Simulation summary

| formula | system | method | remark | result |
|---|---|---|---|---|
| amorphous InGaZnO4 (cooled at 3 K/ps) | H atom (of a hydroxyl; nearest O at 0.982 and 1.85 Å; its O has Ga at 1.95 Å (which has 5 O), In at 2.14 Å (6 O)) at interstitial H (charge +1; as a hydroxyl; nearest metals Ga at 2.3 Å, Ga at 2.7 Å, In at 2.8 Å, Zn at 2.9 Å and In at 3.0 Å) | HSE06 on r2SCAN geometries | such values missed their lab check, which had only other elements; a learned potential made the glass; includes a lasting rearrangement of the glass | C_Q(²H) 0.245 MHz; quadrupole asymmetry parameter η 0.04 |
| SiH(NMe2)3 adsorbed on AlN(0001), with NH2 on three in four of the top Al atoms and NH3 on the rest | coverage 1.00 per nm², intact | r2SCAN+rVV10 | the slab has an unscreened polarization field | deformation energy of the substrate 0.01 eV; adsorbate preparation energy 0.03 eV; interaction energy (E_int) of the distorted fragments, adsorbate and surface -0.65 eV; adsorption energy contribution from nonlocal vdW correlation -0.47 eV |
| Mo at the (10-11)[1-210] symmetric tilt grain boundary in hcp Ru | substituting on the most compressed Ru site, one solute atom per 0.66 nm² | DFT-r2SCAN | this method missed its lab check | E_seg relative to a substitutional site in bulk Ru (negative if bound) 0.09 eV |
| gas-phase reaction MoO2Br2 + C6H5OH → MoO(OC6H5)(OH)Br2 | second reactant: a molecular model of a phenolic hydroxyl; surface modeled: an oxidised carbon mask, or a resist | ωB97X-D3(BJ) | - | entropy of reaction at 298 K and 1 bar -173.6 J/(mol K); ΔZPE of reaction 1.8 kJ/mol |